Computed values

When a sheet of tolbachite (CuCl2) in C2/m (2 layers) is calculated with rev-vdW-DF2, the workfunction is 6.72 eV.
When a thin film exposing the (110) face of ScRbCs$_2$F$_6$ (thickness: approx. 13 Å, indexing: ordered cell) is calculated with HSE06, the conduction band minimum below the vacuum level is 1.22 eV.
When the (100) surface plane of Ni$_3$Pt in I4/mmm (9.0 Å thick layer) is calculated with r²SCAN, the density of states within about 0.2 eV of the Fermi energy is 1.140 states/eV per atom, the spin polarization near the Fermi level is -78.68 % and the highest spin moment of any atom is 0.952 μ_B.
We ran r²SCAN on La$_2$Sb in Pnma and found that its density of states within about 0.4 eV of the Fermi energy is 1.032 states/eV per atom.
When the (100) surface plane of Pt$_4$Fe in I4/m (9.2 Å thick layer) is calculated with r²SCAN, the surface energy per unit area is 2.28 J/m2.
When an As-on-Sn substitution (site 4 of 8) in Sn$_2$CuAu in P3m1 (site fraction 1/24) is calculated with PET-MAD-S 1.6 (machine-learned potential), the substitutional energy is 0.34 eV.
When a Bi-on-Sn substitution in SnRhZr in P$\bar{6}$2c (site fraction 1/12) is calculated with PBEsol, the density of states within about 0.4 eV of the Fermi energy is 0.418 states/eV per atom.
When the (001) surface of SrGa2Al in Pnma (5.7 Å film) is calculated with PBEsol, the surface energy per unit area is 0.87 J/m2.
When a neutral missing Zn atom in AlZnBa$_4$ in P4/mmm (24-atom supercell, elemental reference states) is calculated with r2SCAN+SOC (remark: doubtful: it includes the strain energy of another functional's geometry), the defect formation enthalpy ΔH$_f$ is 0.87 eV.
We ran MACE-MPA-0+D3(BJ) (machine-learned potential) on gadolinium niobate in P2/c and found that its E$_{form}$ is -3.29 eV atom⁻¹.
We ran BEEF-vdW on the (110) surface plane of CuPd$_4$ in I4/mmm (7.7 Å thick layer) and found that its density of states within about 0.2 eV of the Fermi energy is 1.590 states/eV per atom.
Experimentally, undoped As2S5 (amorphous) has an optical gap of 2.2 eV (optical absorption edge). We ran DD-r2SCANH on a Se-on-S substitution (site 2 of 3) in arsenic pentasulfide in C2/c (10% Se doping) and found that its theoretical largest gap near E$_F$ is 2.277 eV and its theoretical energy gap between occupied and unoccupied states is 2.277 eV.
We ran r²SCAN on TaMo$_2$VS$_8$ in Pmm2 (remark: doubtful: the cells may be in different spin or electronic states, so their differences needn't come from the stated change) and found that its density of states within about 0.4 eV of the Fermi energy is 0.470 states/eV per atom.
We ran MS0 on the (11$\bar{2}$0) surface plane of ordered MgSe$_{0.5}$Te$_{0.5}$ in R$\bar{3}$m (10.0 Å thick layer) (remark: doubtful: it includes the strain energy of another functional's geometry) and found that its surface energy per unit area is 0.61 J/m2.
We ran HSE06 on a neutral missing S atom (site 2 of 4) in a sheet of Pt$_3$SnS$_8$ (36-atom supercell, elemental reference states) and found that its defect formation enthalpy ΔH$_f$ is 2.12 eV.
When Ga$_4$CaO$_7$ in C2/c is calculated with MS-PBEl, the theoretical largest gap near E$_F$ is 3.170 eV and the theoretical energy gap between occupied and unoccupied states is 3.170 eV.